{"compound": "Cu at the Σ3 (110) twist grain boundary in bcc Mo", "system": "substituting for Mo, 4.75 solute atoms per nm²", "method": "DFT-r2SCAN", "shortest Cu-Mo distance [Å]": 2.61, "shortest Cu-Cu distance [Å]": 2.73, "Bader charge of the Cu solute [e]": -0.33, "expansion normal to the boundary, relative to the clean one [Å]": -0.12}